Co₈TiNb₂Ta (No. 156), +0.5% axial strain in the [0001] direction by GGA-PBE → average DOS within approximately ±0.4 eV of the Fermi level 1.491 states/eV per atom, spin polarization near the Fermi level -9.54 %, maximum local spin moment 0.801 μ_B, strain energy 0.314 meV/atom, longitudinal stress in uniaxial tension (+) or compression (−) 1.497 GPa
pyrite-type cobalt ditelluride by DFT-LDA → average DOS within approximately ±0.4 eV of the Fermi level 0.705 states/eV per atom
CrOsO6 (P4/mbm), +0.5% biaxial strain in the (001) plane by GGA-PBEsol → average DOS within approximately ±0.4 eV of the Fermi level 0.460 states/eV per atom, strain energy 0.530 meV/atom, average in-plane stress (tensile positive) 1.382 GPa
GeSi₃C₃Sn (No. 6), [001] axis strained by +1.5%, remaining dimensions unchanged by GGA-PBE → average DOS within approximately ±0.4 eV of the Fermi level 0.129 states/eV per atom, strain energy 2.531 meV/atom, longitudinal stress in uniaxial tension (+) or compression (−) 3.949 GPa